{"formula": "yttrium carbonate", "sg": "I213, #199", "xc": "r2SCAN with spin–orbit coupling", "r2SCAN gap with the coupling [eV]": 6.44}
{"formula": "C12H17ClN4O", "sg": "P-1", "xc": "r2SCAN with spin–orbit coupling", "r2SCAN gap with the coupling [eV]": 3.17}
{"formula": "Ca2(HF)2(AsF6)(HF2)2F", "sg": "P4322, #95", "xc": "r2SCAN with spin–orbit coupling", "r2SCAN gap with the coupling [eV]": 6.44}
{"formula": "Rb4Mg3F10", "sg": "I4/mmm", "xc": "r2SCAN with spin–orbit coupling", "r2SCAN gap with the coupling [eV]": 7.59}
{"formula": "KLiGa2Br8", "sg": "R-3", "xc": "r2SCAN with spin–orbit coupling", "r2SCAN gap with the coupling [eV]": 3.95}
{"formula": "TlAgBaCl6", "sg": "P312", "xc": "r2SCAN with spin–orbit coupling", "r2SCAN gap with the coupling [eV]": 1.38}
{"formula": "Rb2PdI2Cl4", "sg": "I4/mmm, #139", "xc": "r2SCAN with spin–orbit coupling", "r2SCAN gap with the coupling [eV]": 0.51}
{"formula": "C16H19BrN2O2", "sg": "P21, #4", "xc": "r2SCAN with spin–orbit coupling", "r2SCAN gap with the coupling [eV]": 3.25}
{"formula": "tantalum pentafluoride", "sg": "Cc, #9", "xc": "r2SCAN with spin–orbit coupling", "r2SCAN gap with the coupling [eV]": 6.20}
{"formula": "ordered Rb0.5Na0.5ZnF3", "sg": "P4/mmm, #123", "xc": "r2SCAN with spin–orbit coupling", "r2SCAN gap with the coupling [eV]": 4.40}
{"formula": "Nb2FeRuSb2", "sg": "Pm, #6", "xc": "r2SCAN with spin–orbit coupling", "r2SCAN gap with the coupling [eV]": 0.53}
{"formula": "Ca3Ag2F8", "sg": "P2/m, #10", "xc": "r2SCAN with spin–orbit coupling", "r2SCAN gap with the coupling [eV]": 2.60}
{"formula": "AcWN3", "sg": "R3c, #161", "xc": "r2SCAN with spin–orbit coupling", "r2SCAN gap with the coupling [eV]": 1.18}
{"formula": "Sn(SH)I", "sg": "C2/m", "xc": "r2SCAN with spin–orbit coupling", "r2SCAN gap with the coupling [eV]": 1.63}
{"formula": "magnesium hexafluorostannate", "sg": "P312, #149", "xc": "r2SCAN with spin–orbit coupling", "r2SCAN gap with the coupling [eV]": 6.12}
{"formula": "ordered Cs1.5K0.5AuAs", "sg": "Pm, #6", "xc": "r2SCAN with spin–orbit coupling", "r2SCAN gap with the coupling [eV]": 0.97}